DFT results

rev-vdW-DF2 predicts that the band of the antisymmetric C-H stretch of CH3 bonded to N (mixed with the antisymmetric C-H stretch of CH3 bonded to C; the higher in wavenumber of 2 such; 6 modes per cell) at the reacting site after the step Hf(NEtMe)4 → Hf(NEtMe)3* + NEtMe* on bare buckled-dimer Si(100)-p(2×2) surface (lateral cell size 1.2 nm²) (remark: the product may have lower forms) has a mean length of the stretching bonds of 1.104 Å.
rev-vdW-DF2 gives the band of the Si-O stretch of OH bonded to Si (mixed with the motion of the slab's own bonds; the lower in wavenumber of 2 such; one mode per cell) at the reacting site before the step O-H* + SiCl4 → O-SiCl3* + HCl on amorphous SiO2 with 4.1 OH per nm² (1.5 nm² cell) (remark: one small patch, and a learned potential made the glass) a mean length of the stretching bonds of 1.649 Å.
rev-vdW-DF2 predicts that the band of the antisymmetric N-H stretch of hydrogen-bonded NH2 bonded to Si (the higher in wavenumber of 2 such; one mode per cell) at the reacting site after the step N-MoF5* + NH3 → N-MoF4(NH2)* + HF (earlier: MoF6 binds at N-H and loses F as HF; one surface proton had also moved) on β-Si$_3$N$_4$(0001) covered with NH$_2$ (6.0 nm⁻²) and NH (6.0 nm⁻²) (lateral cell size 1.5 nm²) (remark: the product may have lower forms) has a mean length of the stretching bonds of 1.016 Å.